First-principles data

When a two-dimensional crystal of Ca2 In2 S5 (bilayer, 180° twist, S on top of S) is calculated with evGW0@PBEsol, the calculated band gap is 2.4 eV.

We ran OFR2 on Al3 Cu1 Sc1 Ti1 [P-6m2, #187] (2/2 superlattice) and found that its calculated band gap is 0.0 eV.

When Ag1 H4 Li3 S4 [P2, #3] is calculated with r²SCAN, the calculated band gap is 3.3 eV.

We ran HSE12 on a two-dimensional crystal of At2 Pb1 and found that its calculated band gap is 2.9 eV.